Calculated properties

We ran PBEsol0 on a Pb substitutional on Al (3-fold site) in trigonal Al5GaN4P2 (space group P31m) (20% Pb) (remark: doubtful) and found that its total spin moment m_s of the cell is 0.035 Bohr magnetons and its maximum spin magnetic moment on a single atom is 0.008 Bohr magnetons.
When a Ga substitutional on Sn (site 1 of 2) in trigonal N4Sn3 (space group P31c) (1 in 12) is calculated with GGA-PBEsol (remark: doubtful), the total spin moment m_s of the cell is 1 Bohr magnetons.
We ran GGA-PBEsol on a C substitutional on N (site 4 of 8) in monoclinic Ge2N4Si (space group Pm) (1 in 16) and found that its total spin moment m_s of the cell is 1 Bohr magnetons and its maximum spin magnetic moment on a single atom is 0.380 Bohr magnetons.
We ran LDA on an In substitutional on Zn in rhombohedral O3ZnZr (space group R3c) (1 in 8) (remark: doubtful) and found that its total spin moment m_s of the cell is 0.481 Bohr magnetons and its maximum spin magnetic moment on a single atom is 0.169 Bohr magnetons.
When a Sb substitutional on Si in tetragonal Mn2Si2Sm (space group I4/mmm) (1 in 10) is calculated with GGA-PBEsol, the total spin moment m_s of the cell is 44.96 Bohr magnetons and the maximum spin magnetic moment on a single atom is 5.383 Bohr magnetons.
When a neutral Zn-site vacancy in double perovskite Ba2O6WZn (40-atom cell) is calculated with r²SCAN (remark: doubtful: two programs disagree under PBEsol), the total spin moment m_s of the cell is 2.001 Bohr magnetons.
We ran GGA-PBEsol on a neutral N vacancy (site 1 of 8) in Sn2GeSi3N8 (space group Pm) (28-atom cell) (remark: doubtful: the moment doesn't fit the electron count, so bands are partly filled on this k-mesh) and found that its total spin moment m_s of the cell is 0.791 Bohr magnetons and its maximum spin magnetic moment on a single atom is 0.123 Bohr magnetons.
When a S substitutional on Cl in monoclinic Cl2H4MnO2 (space group C2/m) (1 in 8) is calculated with PBEsol+U (remark: not the ground state), the total spin moment m_s of the cell is 19 Bohr magnetons and the maximum spin magnetic moment on a single atom is 4.660 Bohr magnetons.